Compound; Space group; Method; Result
AlMgLa2; Imm2; r2SCAN meta-GGA; "ωp 3.39 eV; RMS Fermi velocity 3.65 ×10⁵ m/s; figure of merit ρ0λ 17.3 ×10⁻¹⁶ Ω m²; smallest intraband plasma frequency 2.67 eV; largest principal plasma frequency 4.04 eV; ρ × λ (best axis) 12.6 ×10⁻¹⁶ Ω m²"
Mn2ZrHf3; P4/mmm; r2SCAN meta-GGA; density of states at the Fermi level 0.82 per eV per atom
Mn2TeSe3; P-3m1; r²SCAN+rVV10; atomic volume 22.2 Å3/atom
Np2ScRb3S6; C2/m; r²SCAN+rVV10 shifted to the HSE06 gap; "calculated absorption threshold measured from the band-gap energy 0.29 eV; direct absorption onset at α = 10 μm⁻¹ 1.85 eV; direct absorption coefficient at 589 nm 17 per μm; photovoltaic efficiency limit of a 0.5 μm film from direct optical transitions 23.1 %"
Fe2Mn5; C2/c; r2SCAN meta-GGA; largest magnetic moment from the spin density integrated over an atomic sphere 3.58 Bohr magnetons
BaNi2P4; Fddd; r2SCAN meta-GGA; "avg. Bader vol. (Ba) 23.3 Å^3; avg. Bader vol. (Ni) 13.0 Å^3; avg. Bader vol. (P) 18.1 Å^3"
MnCuAg2O4; P2/m; r²SCAN+U; energy offset ΔE to the next same-spin valence band 0.32 eV
2H-MoTe2; P63/mmc; r²SCAN+rVV10; "avg. Bader vol. (Mo) 16.1 Å^3; avg. Bader vol. (Te) 30.5 Å^3"
Er5Sb3; P63/mcm; r²SCAN+rVV10; total spin moment without the 4f contribution (with SOC) 1.11 μB per formula unit
CeFeSi-type TiGdGe; -; r2SCAN meta-GGA; "Ge 4s electron count per atom (filled states) 1.4; normalized first moment of the occupied Ge 4s projected density of states about EF -8.45 eV; Ge 4p electron count per atom (filled states) 3.2; normalized first moment of the occupied Ge 4p projected density of states about EF -2.23 eV"
OsMoTa6; I4/mmm; r2SCAN meta-GGA; "unscreened intraband plasma energy 6.34 eV; lowest bare plasma energy over all polarisations 5.20 eV; lowest plasmon energy 23.42 eV; negative of the ratio of the real to the imaginary part of the permittivity at 633 nm 0.07; solar absorptance of an opaque sample 39 %; luminous transmittance of a 10 nm thick film 23 %"
Pt4SrAs6; C2/c; r2SCAN meta-GGA; "m* of holes at 27° from the a-axis 0.37 m0; b-axis hole mass mh,b 0.39 m0; m*h (8° off [101]) 0.74 m0"
Ni4Mn3Zr2; C2/m; r2SCAN meta-GGA; magnetization M 0.00 μB/atom
C9H11ClFNPd; P-1; r²SCAN+SOC; "SOC-induced valence-band spin splitting 0.00 meV; coefficient α of the SOC-induced valence-band spin splitting 0.00 eV Å; spin-orbit-induced spin splitting in the conduction band 0.00 meV; spin-splitting coefficient α for conduction electrons 0.00 eV Å"
ZrPu2Na3S6; C2/m; r2SCAN meta-GGA; calculated total gap width in the non-metallic spin channel 2.75 eV
MgZr2As2; P4/mbm; r2SCAN meta-GGA; "imaginary part of the interband dielectric function at 3 eV 16; imaginary part of the interband dielectric function at 5 eV 13"
Au4Cu3Pd; P4/mmm; r2SCAN meta-GGA; N(EF) including spin-orbit coupling 0.31 per eV per atom
Mg5AlSn4; P4/mmm; r2SCAN meta-GGA; "Al 3p electron count per atom (filled states) 2.8; normalized first moment of the occupied Al 3p projected density of states about EF -2.84 eV; Sn 5s electron count per atom (filled states) 1.7; normalized first moment of the occupied Sn 5s projected density of states about EF -7.23 eV; Sn 5p electron count per atom (filled states) 3.3; normalized first moment of the occupied Sn 5p projected density of states about EF -3.17 eV"
LuKSe2; R-3m; r²SCAN+rVV10; electron effective mass m* 0.49 m0
IrRh3; Cmmm; r2SCAN meta-GGA; "unscreened intraband plasma energy 9.61 eV; lowest bare plasma energy over all polarisations 9.53 eV; lowest plasmon energy 9.07 eV; negative of the ratio of the real to the imaginary part of the permittivity at 633 nm 0.96; solar absorptance of an opaque sample 17 %; luminous transmittance of a 10 nm thick film 9 %"
Rh3BaSi6; Cmcm; r2SCAN meta-GGA; atomic volume 17.5 Å3/atom
Zr7Hf2; P-62m; r2SCAN meta-GGA; atomic volume 23.1 Å3/atom
La4PNS2; P2/m; r2SCAN meta-GGA; "spectral position of the reflectivity minimum 670 nm; reflectivity at the bottom of the spectral dip 5 %"
SnLa3C; P-1; r2SCAN meta-GGA; "avg. Bader vol. (La) 28.0 Å^3; avg. Bader vol. (Sn) 46.6 Å^3; avg. Bader vol. (C) 13.8 Å^3"
CrBiPoO6; P-31c; r²SCAN shifted to the HSE06 gap; "long-wavelength index of refraction 2.84; ε∞ 8.07; refractive index n (λ = 589 nm) 3.02; optical birefringence (λ → ∞) 0.566; birefringence at a wavelength of 589 nm 0.356; direct absorption onset at α = 1 μm⁻¹ 1.49 eV"
GaCuPd2Sc4; R-3m; r2SCAN meta-GGA; B0 105 GPa
Mn4Te3Se; P-6m2; r2SCAN meta-GGA; electron effective mass m* 0.88 m0
HfPN3; C2/c; HSE06 hybrid DFT; "calculated lowest direct bandgap 4.04 eV; calculated band gap with SOC 3.55 eV; calculated direct gap Eg,dir with spin-orbit coupling included 4.03 eV"
SnAu2Mg; Cmcm; r2SCAN meta-GGA; N(EF) including spin-orbit coupling 0.33 per eV per atom
SrScP2O8; C2/m; r2SCAN meta-GGA; "convex hull distance ΔE_hull 105 meV atom⁻¹; E_coh per atom 5.81 eV/atom; calculated density 3.24 g/cc"
CrMoW4; P4/mmm; r2SCAN meta-GGA; "elastic shear modulus 143 GPa; Young's modulus E 370 GPa; Poisson's ratio (μ) 0.30; calculated density 16.1 g/cc; hydrostatic bulk modulus 302 GPa; universal anisotropy index (5G_V/GR + KV/KR − 6) 0.10"
Ru2Ba2P2N; C2/m; r2SCAN meta-GGA; "Ba 5p electron count per atom (filled states) 6.0; normalized first moment of the occupied Ba 5p projected density of states about EF -13.72 eV; Ru 4d electron count per atom (filled states) 7.2; normalized first moment of the occupied Ru 4d projected density of states about EF -3.31 eV; P 3p electron count per atom (filled states) 3.8; normalized first moment of the occupied P 3p projected density of states about EF -3.93 eV"